Zn$_{2}$CdRbCsO$_{4}$ (space group Cm, monoclinic) by DFT-LDA => E$_{f}$ -1.6 eV atom⁻¹